Calculated properties

NaInGe₂O₆ pyroxene, neutral interstitial F, 40-atom cell, chemical potentials of the pure elements / SevenNet-0+D3(BJ) (machine-learned potential) / formation energy: -0.2 eV
Sr₂Ag₂ZrS₅ (space group C2/m, #12), neutral Ag-site vacancy, 30-atom cell, chemical potentials of the pure elements / PET-OMat-S (machine-learned potential) / formation energy: 0.5 eV
Ga3AlNP3 (space group P3m1), neutral Ga interstitial, 32-atom cell, from the pure elements / LDA (remark: doubtful: it includes the strain energy of another functional's geometry) / formation energy: 1.6 eV
NaAuSe₂ (space group P2₁/c, #14), neutral interstitial He, 32-atom cell, chemical potentials of the pure elements / HSE06 (remark: doubtful: it includes the strain energy of another functional's geometry) / formation energy: 0.8 eV
ScCoP (space group Pnma, #62), neutral interstitial H, 24-atom cell, chemical potentials of the pure elements / HSE06 (remark: doubtful: it includes the strain energy of another functional's geometry) / formation energy: 0.1 eV
Sr₃PtGa₃Ge₂ (space group P31m, #157), neutral Pt on the Ga site, 27-atom cell, chemical potentials of the pure elements / r²SCAN / formation energy: -0.3 eV
CsCrSe₂ (space group R-3m, #166), neutral Cs-site vacancy, 52-atom cell, chemical potentials of the pure elements / PBEsol / formation energy: 1.4 eV
BaAlGe (space group P6₃/mmc, #194), neutral Ge on the Al site, 48-atom cell, chemical potentials of the pure elements / HSE06 (remark: doubtful: it includes the strain energy of another functional's geometry) / formation energy: 0.0 eV